c-boron arsenide, substitutional F impurity at the As site (FAs), charge state +1, 1 unpaired electron, off-center F | PBEsol (remark: from a small supercell, whose images affect the defect strongly) | smallest eigenvalue of the on-site force-constant matrix of F 2.7 eV/Å² | F self-force constant in the principal direction of intermediate stiffness 2.8 eV/Å² | on-site IFC of F (stiffest axis) 21.5 eV/Å²
alpha-aluminum oxide, F at an interstitial site (Fᵢ), q = -1 | PBEsol | smallest eigenvalue of the on-site force-constant matrix of F 13.3 eV/Å² | F self-force constant in the principal direction of intermediate stiffness 13.3 eV/Å² | on-site IFC of F (stiffest axis) 27.5 eV/Å²
zinc-blende gallium(III) phosphide (space group F4̄3m, no. 216), substitutional F impurity at the P site (FP), charge state +2, F relaxed off-center | PBEsol | smallest eigenvalue of the on-site force-constant matrix of F 1.6 eV/Å² | F self-force constant in the principal direction of intermediate stiffness 3.0 eV/Å² | on-site IFC of F (stiffest axis) 4.8 eV/Å²
zinc-blende gallium(III) arsenide (space group F4̄3m, no. 216), substitutional F impurity at the As site (FAs), charge state +2, F relaxed off-center | r²SCAN | smallest eigenvalue of the on-site force-constant matrix of F 1.8 eV/Å² | F self-force constant in the principal direction of intermediate stiffness 3.0 eV/Å² | on-site IFC of F (stiffest axis) 4.6 eV/Å²
zinc-blende indium(III) phosphide (space group F4̄3m, no. 216), substitutional F impurity at the P site (FP), charge state +2, F relaxed off-center | PBEsol (remark: rough, as an atom is too loosely held to be harmonic) | smallest eigenvalue of the on-site force-constant matrix of F 1.1 eV/Å² | F self-force constant in the principal direction of intermediate stiffness 2.5 eV/Å² | on-site IFC of F (stiffest axis) 5.5 eV/Å²
C (space group Fd-3m), interstitial F, charge +1 | r²SCAN (remark: rough, as an atom is too loosely held to be harmonic) | smallest eigenvalue of the on-site force-constant matrix of F 5.2 eV/Å² | F self-force constant in the principal direction of intermediate stiffness 23.0 eV/Å² | on-site IFC of F (stiffest axis) 96.1 eV/Å²
zinc-blende aluminum arsenide (space group F4̄3m, no. 216), substitutional F impurity at the As site (FAs), charge state +2, F relaxed off-center | PBEsol | smallest eigenvalue of the on-site force-constant matrix of F 2.4 eV/Å² | F self-force constant in the principal direction of intermediate stiffness 3.4 eV/Å² | on-site IFC of F (stiffest axis) 6.4 eV/Å²